[DFT (r2SCAN)] Mo2Ni3Au3 (space group Pmmn): density of states within about 0.4 eV of the Fermi energy = 1.057 states/eV per atom
[DFT (LDA)] Ti6VCrMn8 (space group I4/mmm): density of states within about 0.4 eV of the Fermi energy = 0.913 states/eV per atom
[HSE12s] Ti3VMo4Pd4 (space group I4mm): density of states within about 0.4 eV of the Fermi energy = 0.496 states/eV per atom
[DFT-PBEsol] BaGd2Se3 (space group C2/m): density of states within about 0.4 eV of the Fermi energy = 1.714 states/eV per atom, modulus of rigidity (Hill average) = 36.50 GPa, Young's modulus (Voigt–Reuss–Hill average) = 91.69 GPa, maximum site-projected spin moment = 6.894 μ_B, ν_H = 0.256, polycrystalline longitudinal sound velocity = 3.961 km/s